Simulation summary

- OsSi (Pm-3m): r²SCAN (remark: metallic, and in good metals electrons carry most of the heat) bulk over shear modulus 2.17, longitudinal sound speed 6.00 km/s, transverse sound speed 3.20 km/s, mean sound speed 3.58 km/s, Debye temperature 457 K, minimum lattice thermal conductivity 1.3 W/(m K)
- Y2Au2Bi (P4/mbm): r2SCAN+rVV10 (remark: metallic, and in good metals electrons carry most of the heat) bulk over shear modulus 3.25, longitudinal sound speed 3.41 km/s, transverse sound speed 1.59 km/s, mean sound speed 1.79 km/s, Debye temperature 185 K, minimum lattice thermal conductivity 0.44 W/(m K)
- Rh$_{2}$Mg$_{3}$La$_{2}$ (C2/m): r²SCAN (remark: metallic, and in good metals electrons carry most of the heat) bulk over shear modulus 2.90, longitudinal sound speed 3.95 km/s, transverse sound speed 1.92 km/s, mean sound speed 2.16 km/s, Debye temperature 226 K, minimum lattice thermal conductivity 0.54 W/(m K)
- ZnTiO3 (P-1): r²SCAN bulk over shear modulus 2.47, longitudinal sound speed 5.14 km/s, transverse sound speed 2.63 km/s, mean sound speed 2.95 km/s, Debye temperature 363 K, minimum lattice thermal conductivity 0.99 W/(m K)
- Er(NO3)3 (P21/c): r2SCAN+rVV10 bulk over shear modulus 1.75, longitudinal sound speed 3.68 km/s, transverse sound speed 2.09 km/s, mean sound speed 2.33 km/s, Debye temperature 304 K, minimum lattice thermal conductivity 0.84 W/(m K)
- AgFeSc$_{3}$ (P2$_{1}$/m): r²SCAN (remark: metallic, and in good metals electrons carry most of the heat) bulk over shear modulus 2.58, longitudinal sound speed 4.74 km/s, transverse sound speed 2.40 km/s, mean sound speed 2.69 km/s, Debye temperature 293 K, minimum lattice thermal conductivity 0.71 W/(m K)
- Ga$_{2}$BiSbO$_{8}$ (Cmmm): r²SCAN bulk over shear modulus 2.04, longitudinal sound speed 6.64 km/s, transverse sound speed 3.61 km/s, mean sound speed 4.03 km/s, Debye temperature 535 K, minimum lattice thermal conductivity 1.5 W/(m K)
- AuEuSb (P6$_{3}$/mmc): r2SCAN+rVV10 (remark: metallic, and in good metals electrons carry most of the heat) bulk over shear modulus 1.92, longitudinal sound speed 3.21 km/s, transverse sound speed 1.78 km/s, mean sound speed 1.98 km/s, Debye temperature 199 K, minimum lattice thermal conductivity 0.43 W/(m K)
- Al$_{3}$Au$_{2}$IrTiHf$_{2}$ (Amm2): r²SCAN (remark: metallic, and in good metals electrons carry most of the heat) bulk over shear modulus 2.19, longitudinal sound speed 4.72 km/s, transverse sound speed 2.51 km/s, mean sound speed 2.81 km/s, Debye temperature 323 K, minimum lattice thermal conductivity 0.81 W/(m K)
- rutile-like cobalt(II) dicyanamide: r²SCAN bulk over shear modulus 1.60, longitudinal sound speed 4.14 km/s, transverse sound speed 2.42 km/s, mean sound speed 2.68 km/s, Debye temperature 329 K, minimum lattice thermal conductivity 0.85 W/(m K)
- La$_{4}$GeBiS$_{2}$ (P2/m): r2SCAN+rVV10 (remark: metallic, and in good metals electrons carry most of the heat) bulk over shear modulus 1.76, longitudinal sound speed 4.30 km/s, transverse sound speed 2.45 km/s, mean sound speed 2.72 km/s, Debye temperature 262 K, minimum lattice thermal conductivity 0.54 W/(m K)
- Hf2V3Al (R-3m): r²SCAN (remark: metallic, and in good metals electrons carry most of the heat) bulk over shear modulus 2.08, longitudinal sound speed 4.60 km/s, transverse sound speed 2.49 km/s, mean sound speed 2.78 km/s, Debye temperature 321 K, minimum lattice thermal conductivity 0.81 W/(m K)